(211)-oriented ScNiB4 surface (Pbam), terminated by ScNiB4 over ScNiB4 by r²SCAN -> E_vac − E_F 4.44 eV
BaTe2F10 (C2/c), F vacancy defect (VF), 8f site at (0.17, 0.1, 0.46), most favorable growth conditions for the defect by r2SCAN+rVV10 with HSE06 band edges (remark: further charges may be stable) -> formation energy ΔE_f with the Fermi level at the center of the bandgap 1.00 eV
Ta2Ni3S8 (Pbam), Ni on the Ta site (NiTa) by r2SCAN with HSE06 band edges -> PL FWHM (300 K, electron capture, initial charge +1) 0.34 eV
YSc5N6 (C2/m), Cr on Sc's site, site 4h at 0 0.17 0.5 by r2SCAN with HSE06 band edges -> number of unpaired electrons in the +3 charge state 0.00, number of unpaired electrons in the +2 charge state 1, number of unpaired electrons in the +1 charge state 2, number of unpaired electrons in the 0 charge state 3